Computed values

1. hydroxylated monoclinic HfO2(-111), with 2.3 terminal OH and 2.3 bridging OH per nm², HfCl4 adsorbed, 1.31 nm² cell, gas at 10 Pa: transition-state theory on rev-vdW-DF2//r²SCAN+rVV10 (remark: not checked against measurements) log10 of the equilibrium fractional coverage by the intact molecule at 250 °C, ignoring reactions 0.0
2. breaking of the silicon-silicon bond in Si(SiH3)F2-SiH3 (a molecular model of silicon) by the OH⁻ ion in water, associative attack at 1 molar etchant, with 3 more water molecules included explicitly: r²SCAN-D4/SMD//B3LYP-D4 (remark: this method missed its lab check; the change with temperature is unreliable) decadic logarithm of the Eyring–Polanyi rate per bond in s⁻¹ at 80 °C with etchant at 1 mol dm⁻³ 6.9
3. gaseous Rh(PF3)⁻, anion of: (trifluorophosphine)rhodium: ωB97M-V//ωB97X-D3(BJ) spin multiplicity of the ground state 1
4. 5-layer stack of WS2 in AbA BcB CbC BcB CaC stacking, sites labeled bottom to top, uppercase for anions and lowercase for cations: optB86b-vdW (remark: not checked against measurements) difference in mean electrostatic potential at the atomic sites (layer 2 minus layer 1, counted from the bottom) -49.8 mV, difference in mean electrostatic potential at the atomic sites (layer 3 minus layer 2, counted from the bottom) -0.7 mV, difference in mean electrostatic potential at the atomic sites (layer 4 minus layer 3, counted from the bottom) 0.1 mV, difference in mean electrostatic potential at the atomic sites (layer 5 minus layer 4, counted from the bottom) -63.8 mV
5. bare Ge(100), with buckled dimers (p(2×2)), Cl atom (in ClH2Si; bonded to Si) of reacted SiH2Cl2 (split into ClH2Si (on Ge) and Cl (on Ge)), coverage 0.78 per nm²: r²SCAN+rVV10 (remark: other products may be lower) Cl-Si bond distance 2.08 angstrom, z − z(top heavy atom of the adsorbate-free surface) 1.5 angstrom
6. the reaction TiCl4* → TiCl3* + Cl* on Si-terminated C54-TiSi2(111) precovered with 8.8 Si per nm², 1.36 nm² cell: RPBE//rev-vdW-DF2 apparent activation barrier, referenced to the gas-phase reactant 0.95 eV, transition-state energy relative to that on the clean surface, both referenced to the gas phase 0.32 eV
7. PhSH adsorbed on α-cristobalite SiO2(101) with 4.9 single silanols per nm², associative (non-dissociative) adsorption at 0.61 nm⁻²: r²SCAN+rVV10 distortion energy of the surface on adsorption 0.14 eV, adsorbate preparation energy 0.01 eV, adsorbate-surface interaction energy relative to the deformed fragments -0.87 eV, non-local van der Waals contribution to the adsorption energy -0.32 eV
8. fluorinated α-Al2O3(0001), with 15.3 F per nm², reaction AlH2* + F* + H2(g) → AlH3* + HF(g) at a top Al atom (originally bonded to 3 O and 3 F), 1.37 nm² cell: HSE06-D3(BJ)//r²SCAN+rVV10 (remark: not checked against measurements) reaction energy for uptake of the ligand 1.92 eV
9. low-density amorphous InGaZnO4 (4.75 g/cm³), O atom (bonded to 2 In and 1 Zn at 1.91 to 2.19 Å), defect-free, melt-quenched sample 6: HSE06 on r²SCAN geometries (remark: such values missed their lab check; a learned potential made the glass) C_Q (e²qQ/h) of ¹⁷O 4.42 MHz
10. Rh-site vacancy at the Si-terminated surface of the MnP-type RhSi(001) slab, bulk-terminated, minimum-surface-energy termination: r²SCAN (remark: not checked against measurements; may depend on the cell's size; may not be converged with the cell's size; this ideal face wouldn't be stable in equilibrium) effective formation energy (stoichiometric bulk reference, 300 °C) -0.31 eV
11. the gas-phase dissociative ionization e⁻ + Et2O → CH3CH2OCH2 + CH3⁺ + 2 e⁻, parent molecule: diethyl ether: ωB97M-V//ωB97X-D3(BJ) thermodynamic energy threshold E_thr at 0 K 13.41 eV
12. two-atom system of uncharged Li and Ir in free space, lowest state found, E(AB) − E(A) − E(B): scalar-relativistic LDA (remark: not checked against measurements; lacks spin-orbit coupling, which matters here) V(r = 0.7 Å) 117.9 eV, V(r = 0.8 Å) 69.19 eV, V(r = 0.9 Å) 40.60 eV, V(r = 1 Å) 23.70 eV, V(r = 1.1 Å) 13.77 eV, V(r = 1.2 Å) 7.997 eV
13. short-circuited TiN(111)/Al0.67Sc0.33N(0001)/TiN(111) capacitor with a wurtzite film and Ti-terminated electrodes, 6-cation-layer film, minority cations ordered in zigzag chains, rocksalt TiN electrodes strained to the film lattice, monodomain with sharp interfaces, at the contact where P points toward the electrode: r²SCAN+rVV10 (remark: not checked against measurements; the electrode is strained by up to 5.6%) distance between the film's outermost cation plane and the first electrode plane 2.60 angstrom, rumpling of the electrode's first atomic plane 0.21 angstrom, net charge of the nearer electrode half by Bader partitioning, normalised to interface area -0.01 e/nm², mean Bader charge q_Bader of the film's outermost N -2.23 e, maximum N–cation rumpling at the film's termination (positive for N outward) -0.52 angstrom
14. Si (silicon), defect pair of B on a lattice site and Zn on a lattice site, ground-state configuration in each charge state: DD-r²SCAN (remark: the spin is unsure) relaxation volume of the defect with charge 0 -8.1 Å³, minimum dE_f/dε over defect orientations for biaxial tensile strain in the (001) plane, charge state 0 26 meV/%, max. slope of formation energy vs. (001) biaxial tensile strain across orientational variants of the defect, charge 0 82 meV/%, strain derivative of the defect formation energy for uniaxial stress along [110] (tensile strain positive), charge state 0, minimum over defect orientations -20 meV/%, dE_f/dε for uniaxial stress ∥ [110] (ε > 0 in tension, q = 0, max. over orientations) 44 meV/%
15. a Ga dangling bond (backed by three N) near the interface of SiO2 on GaN(1-100), 0.7 Å into the GaN from interface 2: r²SCAN (remark: one site in one model; one charge is only metastable; the same calculation in HSE06 failed its lab check on Si and SiC) trap energy ET − EV for the 0/-1 transition, with respect to the GaN valence band 3.16 eV
16. thermal ALD of CoSi on Co/Si-terminated CoSi(100) from Co(tmeda)Cl2, then SiHCl3, then H2, doses: 10 Pa for 2 s then 100 Pa for 10 s then 100 Pa for 10 s, with 5 s purges, tmeda: tetramethylethylenediamine: a mean-field microkinetic model on r²SCAN+rVV10//rev-vdW-DF2 (worse than guessing on published processes) (remark: this model missed its lab check; growth from the precursor alone may be false; the precursor already loosens a ligand as it lands; the model has no sink for the precursor's carbon, so any that stays limits growth; some by-products' volatility is assumed; the slab's lower magnetic state isn't used) T_min of the ALD window (scan range 50–400 °C) 225 °C